Calculated properties

V2MoRh (Cmcm)
functional: r²SCAN
width of the photon-energy range with hyperbolic dispersion: 0.00 eV
average interband dielectric loss factor ε″ over the 800–2500 nm band: 58